First-principles data

Q: What does DFT (r2SCAN) give for ZrNi2Si5 (I4/mmm)?
A: The volumetric mass density is 5.295 g/cm3, the mean nearest-neighbour (NN) spacing is 2.395 Å, the a is 3.670 Å, the lattice constant c is 16.25 Å and the average Si-site bond length (first coordination sphere) is 2.773 Å.

Q: What does DFT (PBEsol) give for Cd3ZnTe2Se2 (No. 42) (P1 ordering, 67% unlike pairs)?
A: The volumetric mass density is 5.739 g/cm3 and the mean nearest-neighbour (NN) spacing is 2.581 Å.

Q: What does DFT (r2SCAN) give for TaTi3SiC2 (Cmcm)?
A: The volumetric mass density is 6.957 g/cm3, the mean nearest-neighbour (NN) spacing is 2.181 Å, the a is 3.207 Å, the unit-cell edge length b is 10.26 Å, the lattice constant c is 10.93 Å and the mean distance d_avg of the 2 nearest atoms from the Ta site is 2.154 Å.

Task: estimate the DFT (PBEsol) result for Pr2Ru2Al2C (No. 12).
Answer: volumetric mass density 7.090 g/cm3, mean nearest-neighbour (NN) spacing 2.275 Å, a 10.88 Å, unit-cell edge length b 4.213 Å, lattice constant c 7.247 Å and lattice angle β of the conventional cell 129.2 deg

Q: What does DFT (PBEsol) give for TbPtAs (No. 216)?
A: The volumetric mass density is 11.16 g/cm3, the mean nearest-neighbour (NN) spacing is 2.747 Å, the a is 6.343 Å and the mean distance d_avg of the 4 nearest atoms from the As site is 2.747 Å.

Q: What does DFT (r2SCAN) give for YSc2In2N5 (No. 71)?
A: The volumetric mass density is 6.294 g/cm3 and the mean nearest-neighbour (NN) spacing is 2.286 Å.

Task: estimate the DFT (r2SCAN) result for BaRhAsO6 (No. 163).
Answer: volumetric mass density 5.307 g/cm3, mean nearest-neighbour (NN) spacing 1.950 Å, a 5.073 Å, lattice constant c 11.55 Å and mean distance d_avg of the 6 nearest atoms from the As site 1.845 Å

Task: estimate the DFT (r2SCAN) result for BaPdS2O (No. 63).
Answer: volumetric mass density 5.293 g/cm3, mean nearest-neighbour (NN) spacing 2.288 Å, a 5.353 Å, unit-cell edge length b 12.37 Å, lattice constant c 6.139 Å and mean distance d_avg of the 2 nearest atoms from the Ba site 2.727 Å